First-principles data

HSE06 on r2SCAN geometries gives an O atom (bonded to 2 In and 1 Ga; 2.94 Å from the defect) at an O vacancy (charge 0; the missing O was bonded to 2 In and 1 Ga; nearest metals Ga at 1.6 Å, In at 2.0 Å, In at 2.3 Å, In at 3.6 Å and In at 3.7 Å) in amorphous InGaO_x (In/Ga = 1/1) (remark: such values missed their lab check; a learned potential made the glass) a ¹⁷O quadrupolar coupling constant C_Q of 6.21 MHz.
r2SCAN gives an O atom (bonded to 2 Ga and 1 Zn; to 1 Ga and 2 Zn without the defect; 1.83 Å from the defect) at an O vacancy holding one H (charge -1; as H on metal; the missing O was bonded to 2 Ga and 1 Zn; nearest metals Zn at 1.8 Å, Ga at 1.8 Å, Ga at 2.4 Å, Ga at 3.0 Å and Ga at 3.2 Å) in amorphous Ga-Zn oxide (Ga:Zn = 2:1) (remark: such values missed their lab check; a learned potential made the glass; it may ionize in a larger cell; metals trap two of the electrons) a ¹⁷O quadrupolar coupling constant C_Q of 3.28 MHz and an EFG asymmetry parameter η of 0.63.